DFT results

r²SCAN run on wurtzite aluminum arsenide (P6_3mc) finished: calculated smallest direct gap = 2.289 eV; vs measured: AlAs (zinc blende, F-43m): smallest direct gap 3.03 eV (300 K)
SevenNet-0 (machine-learned potential) run on Rb3LuCl6 (R-3) (remark: without LO-TO splitting) finished: top optical phonon = 260 cm-1